formula & system & theory & remark & result \\
\hline
amorphous In-Ga mixed oxide with a molar In-to-Ga ratio of 2:1 & In atom (with a share of the trapped electrons; neighbours O at 2.09, 2.15, 2.21 and 2.22 Å; nearest metal Ga at 2.62 Å; 3.38 Å from the defect) at an O vacancy holding one H (charge -1; as H on metal; the missing O was bonded to 2 In and 1 Ga; nearest metals In at 1.9 Å, In at 2.0 Å, Ga at 2.8 Å, In at 3.4 Å and In at 3.4 Å) & LAK on r2SCAN geometries & such values missed their lab check, which had only other elements; a learned potential made the glass; it may ionize in a larger cell; metals trap two of the electrons, and in HSE06 such forms are almost never as stable as charge +1; includes a lasting rearrangement of the glass; the sign means little, as η is near 1 & quadrupole coupling C_Q of ¹¹⁵In 221 MHz; field-gradient asymmetry η 0.98 \\
amorphous In-Zn oxide (In:Zn = 2:1) & In atom (bonded to 6 O; 3.08 Å from the defect) at an O vacancy holding one H (charge -1; as H on metal; the missing O was bonded to 3 In; nearest metals In at 1.9 Å, In at 2.0 Å, In at 2.7 Å, Zn at 3.0 Å and Zn at 3.1 Å) & HSE06 on r2SCAN geometries & such values missed their lab check, which had only other elements; a learned potential made the glass; it may ionize in a larger cell; metals trap two of the electrons, and in HSE06 such forms are almost never as stable as charge +1 & quadrupole coupling C_Q of ¹¹⁵In -235 MHz \\
a-InGaZnO (In:Ga:Zn = 3:1:1) & In atom (bonded to 6 O; 2.57 Å from the defect) at interstitial H (charge -1; as a hydroxyl; nearest metals Zn at 2.5 Å, In at 2.6 Å, In at 2.6 Å, Ga at 2.6 Å and In at 2.9 Å) & r²SCAN & such values missed their lab check, which had only other elements; a learned potential made the glass; metals trap two of the electrons, and in HSE06 such forms are almost never as stable as charge +1; includes a lasting rearrangement of the glass & quadrupole coupling C_Q of ¹¹⁵In 140 MHz; field-gradient asymmetry η 0.41 \\
amorphous In-Ga-Zn oxide (In:Ga:Zn = 3:2:1) & In atom (bonded to 5 O at 2.05 to 2.24 Å), defect-free, quenched sample 4 & r²SCAN & such values missed their lab check, which had only other elements; a learned potential made the glass & quadrupole coupling C_Q of ¹¹⁵In 277 MHz; field-gradient asymmetry η 0.34 \\